Calculated properties

With r2SCAN meta-GGA, we obtain for Hf7CrZn4N4 (space group Cm, monoclinic) a density of 11.20 g/cm³, a mean distance to the nearest neighbour of 2.341 Å, a lattice constant a of 27.71 Å, a lattice constant b of 3.194 Å, a lattice constant c of 5.530 Å and a β of the conventional cell of 101.2 °.
Calculations on the point defect Cl_N (next to 6 Hf) in Hf3ZrCN2 (space group R3m, rhombohedral) (1/8 substitution) with r2SCAN meta-GGA (remark: doubtful) yield a substitution energy of 3.63 eV.
Calculations on Pd4AgAu3Zn2 (space group Amm2, orthorhombic) with r2SCAN meta-GGA yield a bulk modulus of 153 GPa.
With r2SCAN meta-GGA, we obtain for Cd substituting for Zn in Ag2ZnSnTe4 (space group I-42m) (1 in 4) a substitution energy of -0.04 eV.